Simulation summary

Task: estimate the r2SCAN+rVV10 result for tetragonal ZrO$_2$ (P42/nmc) (0% biaxial strain relative to the polar phase's (101) plane, lowest-energy orientation for this phase).
Answer: density 6.097 g cm⁻³ and effective polar phonon frequency 213 cm-1

Task: estimate the r2SCAN+rVV10 result for one Na atom adsorbed on 6% biaxially tensile-strained free-standing monolayer h-BN with a single B vacancy (transition state for permeation through the layer).
Answer: vertical distance from the sheet midplane 0.00 Å, atoms-in-molecules (AIM) charge on Na 0.83 e, local magnetic moment on the Na atom from Hirshfeld partitioning 0.07 μB, N↑ − N↓ 2 μB, nearest-neighbour Na–N distance 2.00 Å and energy required to deform the sheet 0.30 eV

Q: What does transition-state theory on optB88-vdW//r2SCAN+rVV10 give for the reaction [C4H9S]* + Ru(cymene)(chd) → [C4H9S]Ru(cymene)* + chd (Ru(cymene)(chd) = (1,3-cyclohexadiene)(p-cymene)ruthenium) at a full inhibitor layer of butanethiol (bound by BuSH → C4H9S* + ½ H2; 5.7 per nm²), less one molecule per cell, on pristine Ru(0001) (in-plane cell area 1.57 nm², pressure of the gas 10 Pa) (remark: not checked against measurements; from a constrained structure, not a true saddle; its electronic state is in doubt; with estimated vibrations)?
A: The log10[k(250 °C)/s⁻¹] for the adsorbed precursor state reacting is -33.5.

Q: What does HSE06 on r2SCAN+rVV10 geometries give for m-phase HfO$_2$ (P21/c), uncompensated V_O site fraction 1.56% (in its most stable orientation for a coherent match to the (001) plane of the polar polymorph under +2% biaxial strain, Hf$_{32}$O$_{63}$ supercell) (remark: not checked against measurements)?
A: The shift of the highest occupied level from its position in the polar Pca2_1 film, using anion alignment is -0.12 eV and the E$_{CBM}$ − E$_{CBM}$(polar Pca21 film), aligned at the anions is -0.07 eV.

Task: estimate the a mean-field microkinetic model on rev-vdW-DF2 (worse than guessing on published processes) result for the (MeCp)Ir(CHD)/HCOOH thermal ALD process for Ir on Ir(211) (doses: 10 Pa for 2 s then 100 Pa for 10 s, with 5 s purges, chd: 1,3-cyclohexadiene) (remark: this model missed its lab check; every site acts as a step edge in the model; the precursor already loosens a ligand as it lands; the model has no sink for the precursor's carbon, so any that stays limits growth; by-products leave only because the model's crowding weakens their binding; self-limited growth, with solid C favoured; growth that counts as self-limited may still rise with the dose).
Answer: net growth per cycle of iridium at a deposition temperature of 200 °C 1.5 atoms/nm², net growth per cycle of iridium at a deposition temperature of 300 °C 3.2 atoms/nm² and net growth per cycle of iridium at a deposition temperature of 400 °C 15 atoms/nm²

Task: estimate the RPBE//rev-vdW-DF2 result for *CH$_2$C(O)O + *O → *CHC(O)O + *OH on Rh(111) (remark: not checked against measurements).
Answer: reaction energy with each species adsorbed separately 0.41 eV

Q: What does rev-vdW-DF2//r2SCAN+rVV10 give for the reaction O-H* + MoO2Br2 → O-MoO2Br* + HBr at a full inhibitor layer of acetic acid (bound by AcOH + OH* → C2H3O2* + H2O; 3.4 per nm²), less one molecule per cell, on a-SiO$_2$ (4.1 OH/nm²) (lateral cell area: 1.45 nm²) (remark: not checked against measurements; one patch of a glass that a learned potential made; the slab has a lower form)?
A: The transition-state energy referenced to the reactants at infinite separation is 0.21 eV, the barrier height measured from the adsorbed state is 0.84 eV, the transition-state energy difference between the inhibited and uninhibited surfaces (inhibited − uninhibited, each at its best site) is 0.06 eV, the E(adsorbed products) − E(separated reactants) is -0.13 eV and the overall reaction energy, separated reactants to separated products is 0.21 eV.

Q: What does transition-state theory on ωB97M-V//r2SCAN+rVV10 give for the reaction O-H* + Hf(NEtMe)4 → O-Hf(NEtMe)3* + HNEtMe (first ligand exchange) on (0001)-oriented α-Al$_2$O$_3$ with a hydroxylated surface, 15.3 bridge-bonded OH per nm² (1.37 nm² slab cell) (remark: r2SCAN+rVV10 missed its lab check on barriers)?
A: The common logarithm of the rate constant in s⁻¹ for the adsorbed reactant to cross the barrier at 100 °C is 6.6, the common logarithm of the rate constant in s⁻¹ for the adsorbed reactant to cross the barrier at 200 °C is 7.9, the common logarithm of the rate constant in s⁻¹ for the adsorbed reactant to cross the barrier at 300 °C is 8.7 and the common logarithm of the rate constant in s⁻¹ for the adsorbed reactant to cross the barrier at 400 °C is 9.3.

Q: What does DFT (r2SCAN) give for polar orthorhombic (Pca21) HfO2 with Ce on 12.5% of the cation sites, with the dopants filling adjacent cation planes in turn, normal to the polar phase's a axis (stress-free, Hf28Ce4O64 cell)?
A: The a is 5.293 Å, the cell parameter b is 5.086 Å and the lattice parameter c is 5.110 Å.

Task: estimate the DFT (r2SCAN) result for an O atom (of a hydroxyl; neighbours Zn at 2.09 Å (which has 4 O), Zn at 2.10 Å (4 O), In at 2.21 Å (5 O); H at 0.983 Å; 0.98 Å from the defect) at an O vacancy holding two H (charge +2; as one H on metal and a hydroxyl; the missing O was bonded to 3 In and 1 Ga; nearest metals Ga at 1.8 Å, In at 2.3 Å, In at 2.3 Å, In at 2.3 Å and In at 3.5 Å) in amorphous In-Ga-Zn oxide (In:Ga:Zn = 5:1:3) (remark: such values missed their lab check; a learned potential made the glass).
Answer: ¹⁷O quadrupole coupling C_Q (eQV_zz/h) -5.21 MHz and η$_Q$ 0.73

Q: What does B3LYP-D4/C-PCM with no outer waters give for [Ru(C$_2$H$_3$O$_2$)(H$_2$O)$_5$]2+ in water (octahedral, doublet, ligand bound by 1 carboxyl O; ligand, in any protonation state: acetate)?
A: The largest harmonic vibrational wave number ν̃ is 3786 cm-1.

Task: estimate the PBEsol ΔSCF on r2SCAN+rVV10 geometries result for a Hf atom (bonded to 4 I, and to 2 O of the surface) of intact adsorbed HfI4 on a-HfO$_2$ (6.7 OH/nm²) (adsorbed at a surface density of 0.84 × 10¹⁴ per cm²) (remark: its lab check passed, but had no case like this; one small patch, and a learned potential made the glass; its calibration, in a metal, may not carry over; less sure for a transition metal in a compound).
Answer: Hf 4f7/2 BE (vs. E$_{vac}$ of the adsorbate-free surface, one-point calibration to experiment) 20.98 eV

Task: estimate the harmonic transition-state theory on rev-vdW-DF2 result for CHCHCHCHCCCHCH(ads) → CHCHCCCHCH(ads) + C$_2$H$_2$(ads) on IrSi(011) with Si termination, axes b < a < c (remark: this method missed its lab check on barriers).
Answer: decadic logarithm of the forward rate coefficient in s⁻¹ at 200 °C 0.2, decadic logarithm of the forward rate coefficient in s⁻¹ at 300 °C 2.5, decadic logarithm of the forward rate coefficient in s⁻¹ at 400 °C 4.2 and log10 k$_b$ (s⁻¹ per site, unit coverages) at 300 °C 1.0

Task: estimate the PBE0-D3(BJ) on r2SCAN+rVV10 geometries result for the reaction Si-H + H2O → Si-OH + H2 of one molecule with one Si-H bond in amorphous SiCN:H with a hydrogen content of 21 at.% (simulation cell Si$_{46}$N$_{32}$C$_{26}$H$_{28}$) (at a representative 1.49 Å Si–H bond, with the attacked Si coordinated by 1 H, 1 N and 2 C, and the leaving H by 1 Si) (remark: barely checked against measurements; the glass is a bond-switching model; other bonds change too; this glass's gap and easiest reactions may be those of defects; probably about 0.2 eV too low, to judge by coupled cluster on molecules).
Answer: ΔE‡ relative to the molecule's lowest minimum beside the bond 1.84 eV

Task: estimate the r2SCAN+rVV10 result for the etch step *WO + *O → WO2(g) (the W is an adatom, and takes O from the terrace) on O-covered W(110) (8.0 O atoms per nm² on the terrace) (lateral cell area of 1.13 nm²).
Answer: ΔZPE‡ -0.01 eV and zero-point vibrational energy correction to the reaction energy, final state the separated products -0.03 eV

Q: What does rev-vdW-DF2 give for a 5-layer stack of WS2 in AbA BcB CbC BaB AbA stacking (sites lettered from the bottom, anions in capitals) (remark: not checked against measurements)?
A: The average electrostatic potential at the atoms of layer 2 relative to those of layer 1 (layers numbered from the bottom) is -52.4 mV, the average electrostatic potential at the atoms of layer 3 relative to those of layer 2 (layers numbered from the bottom) is -0.5 mV, the average electrostatic potential at the atoms of layer 4 relative to those of layer 3 (layers numbered from the bottom) is -60.8 mV and the average electrostatic potential at the atoms of layer 5 relative to those of layer 4 (layers numbered from the bottom) is -8.8 mV.

Task: estimate the r2SCAN-D4//ωB97X-D3(BJ) result for the gas-phase dissociative electron attachment e⁻ + TiCpBr → TiBr + Cp⁻ (remark: not checked against measurements).
Answer: thermochemical threshold E$_{th}$(0 K) 2.77 eV

Q: What does CCSD(T)//ωB97X-D3(BJ) give for gaseous CHI3 (name: triiodomethane)?
A: The IP_vert is 9.11 eV.

Task: estimate the B2GP-PLYP-D3(BJ)//ωB97X-D3(BJ) result for the gas-phase dissociative ionization e⁻ + SnH2(NH2) → SnH2 + NH2⁺ + 2 e⁻ (remark: not checked against measurements).
Answer: thermochemical threshold E$_{th}$(0 K) 13.13 eV

Q: What does r2SCAN + transition-state theory give for an O vacancy in amorphous Ga-Zn oxide (Ga:Zn = 1:2) (mean over sites) (remark: a learned potential made the glass; not checked against measurements)?
A: The log10(rate/s⁻¹) at T = 100 °C, vacancy migration by the lowest-barrier single hop, charge +2 is 3.4, the log10(rate/s⁻¹) at T = 250 °C, vacancy migration by the lowest-barrier single hop, charge +2 is 6.2 and the log10(rate/s⁻¹) at T = 400 °C, vacancy migration by the lowest-barrier single hop, charge +2 is 7.8.

Q: What does r2SCAN-D4//ωB97X-D3(BJ) give for the gas-phase dissociative ionization e⁻ + FeF(CO)4 → FeF(CO)3⁺ + CO + 2 e⁻ (remark: not checked against measurements)?
A: The thermochemical threshold E$_{th}$(0 K) is 9.55 eV.

Q: What does ωB97M-V//ωB97X-D3(BJ) give for gaseous In(OH2)⁻ (triplet, in loosely held pieces, anion of: aquaindium) (remark: the singlet is spin-contaminated, so the true gap is probably about twice this)?
A: The singlet–triplet electronic energy gap (E$_S$ − E$_T$) is 0.12 eV.

Task: estimate the hybrid DFT (HSE06) result for Ge on In's site next to interstitial F in bixbyite In2O3 in Ia-3 (charge +1, spin 1/2, on the In site with 6 O at a mean 2.18 Å, about C1 symmetry, nucleus: In with 6 O at 2.10 to 2.37 Å, 2.37 Å from the atom with the most spin) (remark: a lower, rearranged state exists).
Answer: ¹¹⁵In nuclear quadrupole coupling constant -198 MHz, quadrupolar asymmetry parameter η$_Q$ 0.55, Voronoi spin population of the atom -0.003 electrons, local s-channel spin population (PAW-sphere projection) -0.002 electrons and integrated p spin density inside the atomic PAW sphere -0.003 electrons

Task: estimate the LAK result for Sr2Cu2O5 in Pbam (r2SCAN structure, axes c < a < b) (remark: it has a gap, or nearly one, in some functional, so may be no metal).
Answer: ballistic conductance per unit area across the (001) plane 0.119 ×10¹⁵ S/m², ballistic conductance per unit area across the (100) plane 0.0677 ×10¹⁵ S/m², ballistic conductance per unit area across the (010) plane 0.0530 ×10¹⁵ S/m², ballistic conductance per unit area across the (110) plane 0.0684 ×10¹⁵ S/m², ballistic conductance per unit area across the (101) plane 0.109 ×10¹⁵ S/m² and ballistic conductance per unit area across the (011) plane 0.115 ×10¹⁵ S/m²